At the r²SCAN+rVV10 level, Y4GaN3 (P63/mmc) shows a shear elastic modulus of 86 GPa and a Young's modulus of elasticity of 210 GPa.